First-principles data

In₈CuAgNi₂ in P422 | PET-OMat-S (machine-learned potential) | bulk modulus: 63 GPa
Ta4Nb5 in I4/mmm | PBEsol | bulk modulus: 195 GPa
PdLaAs in P6̄m2 | PBEsol | bulk modulus: 103 GPa
CdSr₂SeO₆ in Fm3̄m, in the Ba₂CdSeO₆ lattice | r2SCAN | bulk modulus: 100 GPa
TiAg₃F₇ in R3m | PET-MAD-S 1.6 (machine-learned potential) | bulk modulus: 66 GPa
AuNi₄Hf in F4̄3m | r2SCAN | bulk modulus: 211 GPa
CuAgBaSe₂ in Cmme | HSE06 (remark: doubtful: the cell is unstable against strain in DFT) | bulk modulus: 46 GPa
Zn₃Ga₂RuLa₃ in P6̄2m | PBEsol | bulk modulus: 63 GPa